Within r2SCAN+rVV10, CHN5O3 in Cc is found to have a F_vib including zero-point energy at 50 K of 148 meV/atom, a F_vib including zero-point energy at 100 K of 146 meV/atom, a F_vib including zero-point energy at 200 K of 139 meV/atom, a F_vib including zero-point energy at 298 K of 128 meV/atom, a F_vib including zero-point energy at 600 K of 68 meV/atom and a F_vib including zero-point energy at 1000 K of -53 meV/atom.

Within DFT (r2SCAN), UTiNb2O10 in Fddd is found to have a F_vib including zero-point energy at 50 K of 68 meV/atom, a F_vib including zero-point energy at 100 K of 66 meV/atom, a F_vib including zero-point energy at 200 K of 56 meV/atom, a F_vib including zero-point energy at 298 K of 38 meV/atom, a F_vib including zero-point energy at 600 K of -53 meV/atom and a F_vib including zero-point energy at 1000 K of -228 meV/atom.

silver pyrosulfate (Ag2S2O7) in P-1 was studied in DFT (r2SCAN), where its position of the strongest infrared absorption band equals 1182 cm⁻¹, its integrated intensity of the strongest infrared absorption band equals 1274 km/mol, its sum of infrared (IR) band intensities equals 6111 km/mol and its highest polar LO phonon frequency equals 1319 cm⁻¹.

Electrons in the conduction band of AgInGeS4 in I-4 was studied in r2SCAN with spin–orbit coupling, where its thermopower S with 1e+18 carriers/cm³ at 300 K equals -325 μV/K, its thermopower S with 1e+19 carriers/cm³ at 300 K equals -145 μV/K and its thermopower S with 1e+20 carriers/cm³ at 300 K equals -40 μV/K.